SnW2TaSe3S5 (P3m1); rev-vdW-DF2 (remark: doubtful: the result may owe much to the strain of another method's geometry); average DOS within approximately ±0.4 eV of the Fermi level: 0.327 states/eV per atom
rock salt germanium carbide; DFT (LDA); C44: 143.8 GPa; ν_VRH: 0.244; v_L (polycrystal): 7.212 km s⁻¹; transverse sound velocity v_t of the polycrystalline aggregate: 4.195 km s⁻¹; Debye temperature derived from elastic moduli: 642.9 K
cobalt zinc oxide CoZnO2 (P3m1), P3m1 configuration, 50% heteroatomic pairs; rigid-ion Morse (force field); relative energy taking the P3m1 atomic ordering with 33% unlike-species pairs as zero: -0.033 meV per atom
scandium tantalum cadmium arsenide ScTaCd2As2 (F222), same cell size and shape as ScTaGa2As2; DFT-PBEsol; average nearest-neighbour interatomic distance: 2.675 Å; average Cd-site bond length (10 nearest neighbors): 2.830 Å
lithium copper aluminum oxide LiCu3Al4O8 (C2); SevenNet-l3i5 (machine-learned potential); heat of formation: -2.11 eV/atom
strontium magnesium osmium oxide Sr2MgOsO6 (Fm-3m); MACE-MPA-0 (machine-learned potential); incompressibility: 123 GPa
thallium iodide (TlI), 2D form, in-plane ε_xx = ε_yy = +6%; DFT (LDA) (remark: without LO-TO splitting); highest optical phonon frequency at Γ: 105 cm^-1
strontium zirconium titanium oxide Sr2ZrTiO6 (Pmm2); DFT (r2SCAN); mean atomic volume: 13.3 Å³ per atom